First-principles data

DFT-PBE run on HfTa in R-3m, No. 166, (11-20) facet, t_film = 7.6 Å finished: density of states within about 0.2 eV of the Fermi level = 1.520 states/eV per atom
DFT-PBE run on rock-salt HfN in Fm-3m, No. 225, (001) facet, t_film = 4.5 Å finished: density of states within about 0.2 eV of the Fermi level = 0.480 states/eV per atom
PW91 run on theta-TaN in P-6m2, (11-20) surface, 7.3 Å film finished: density of states within about 0.2 eV of the Fermi level = 0.528 states/eV per atom
rev-vdW-DF2 run on HfPtS2Te2 in Pm, No. 6, two-dimensional (2D) nanosheet, layer number N = 1 finished: density of states within about 0.2 eV of the Fermi level = 0.170 states/eV per atom